First-principles data

r2SCAN+SOC gives Ga$_2$Mn$_5$Zn(100) (space group I4/mmm) (t$_{film}$ = 3.8 Å) a density of states within about 0.2 eV of the Fermi level of 0.680 states/eV per atom, a largest spin moment on one atom of 3.738 μB and a largest orbital moment on one atom, in size of 0.006 μB.
vdW-DF2 predicts that LuPb$_2$(100) (space group I4/mmm) (t$_{film}$ = 5.8 Å) has a density of states within about 0.2 eV of the Fermi level of 1.041 states/eV per atom.
PBEsol predicts that MgRhZr(100) (space group P4/nmm) (t$_{film}$ = 6.5 Å) has a density of states within about 0.2 eV of the Fermi level of 0.673 states/eV per atom.
r2SCAN predicts that CeSn (space group P6$_3$/mmc) (remark: doubtful) has a density of states within about 0.2 eV of the Fermi level of 4.620 states/eV per atom.
HSE06 gives SrPtCuAs2 (space group P4/nmm) a density of states within about 0.2 eV of the Fermi level of 0.213 states/eV per atom.
HISS gives a thin film exposing the (001) face of Al$_2$CoHf (~13 Å thick, indexed on the ordered crystal's axes, outermost Al replaced by Ga) a density of states within about 0.2 eV of the Fermi level of 0.196 states/eV per atom.
PBEsol predicts that a (110) film of TiPt2Al (about 8 Å thick) has a density of states within about 0.2 eV of the Fermi level of 0.901 states/eV per atom.
HSE06 gives ordered W$_{0.75}$Mo$_{0.25}$(100) (space group I4/mmm) (t$_{film}$ = 4.5 Å) (remark: doubtful) a density of states within about 0.2 eV of the Fermi level of 0.650 states/eV per atom.
LDA predicts that Ca6GaAl (space group I4/mmm) has a density of states within about 0.2 eV of the Fermi level of 0.847 states/eV per atom.
HSEsol gives FePdNi4 (space group C2/m) a density of states within about 0.2 eV of the Fermi level of 0.270 states/eV per atom, a spin polarisation near the Fermi level of -22.78 % and a largest spin moment on one atom of 3.468 μB.
PBEsol predicts that the (001) surface of Mg2Y (space group I41/amd) (13.8 Å film) has a density of states within about 0.2 eV of the Fermi level of 1.154 states/eV per atom.
LDA predicts that the (100) surface of MnAg3S4 (space group I-42m) (11.2 Å film) has a density of states within about 0.2 eV of the Fermi level of 0.307 states/eV per atom, a spin polarisation near the Fermi level of 95.58 % and a largest spin moment on one atom of 2.446 μB.
r2SCAN predicts that Cu$_2$Ni$_7$(11$\bar{2}$0) (space group P$\bar{3}$1m) (t$_{film}$ = 4.3 Å) has a density of states within about 0.2 eV of the Fermi level of 0.947 states/eV per atom, a spin polarisation near the Fermi level of -67.60 % and a largest spin moment on one atom of 0.886 μB.
PBEsol gives Fe$_2$Ge$_2$Th (space group I4/mmm) a density of states within about 0.2 eV of the Fermi level of 0.689 states/eV per atom.
HISS gives GaNiV$_4$(100) (space group Cmmm) (t$_{film}$ = 7.8 Å) a density of states within about 0.2 eV of the Fermi level of 0.570 states/eV per atom.
HSE06 gives AgAlLaY(110) (space group P4mm) (t$_{film}$ = 5.0 Å) a density of states within about 0.2 eV of the Fermi level of 0.793 states/eV per atom.
PBEsol gives the (010) surface of LaPtGeSi (space group P21/m) (13.0 Å film) a density of states within about 0.2 eV of the Fermi level of 0.451 states/eV per atom.
WC gives AgCoCu$_4$(110) (space group P4mm) (t$_{film}$ = 5.5 Å) a density of states within about 0.2 eV of the Fermi level of 0.659 states/eV per atom and a largest spin moment on one atom of 1.830 μB.
r2SCAN+D3(BJ)-ATM gives Al$_2$BaZn (space group R$\bar{3}$m) a density of states within about 0.2 eV of the Fermi level of 0.556 states/eV per atom and a mean Fermi velocity of 4.964 10⁵ m/s.
PBEsol gives AuInZr (space group P6$_3$/mmc) a density of states within about 0.2 eV of the Fermi level of 0.362 states/eV per atom, a shear modulus (Hill average) of 36.82 GPa, a Young's modulus (Hill average) of 100.6 GPa, an elastic constant C11 of 198.2 GPa, an elastic constant C12 of 136.2 GPa and an elastic constant C13 of 63.99 GPa.
PBEsol gives Cu$_4$PtRh(101) (space group P4/mmm) (t$_{film}$ = 10.5 Å) a density of states within about 0.2 eV of the Fermi level of 0.786 states/eV per atom.
r2SCAN predicts that a (010) film of Sc4FeGa (about 12 Å thick (on the ordered crystal's own axes)) has a density of states within about 0.2 eV of the Fermi level of 0.917 states/eV per atom.
HSE12s gives CMo$_2$Pt(10$\bar{1}$0) (space group P$\bar{3}$m1) (t$_{film}$ = 5.0 Å) (remark: doubtful) a density of states within about 0.2 eV of the Fermi level of 0.530 states/eV per atom.
HSE06 gives a thin film exposing the (100) face of CuPd$_2$Zr (~8 Å slab cut parallel to the {110} planes of the tetragonal parent structure) a density of states within about 0.2 eV of the Fermi level of 0.694 states/eV per atom.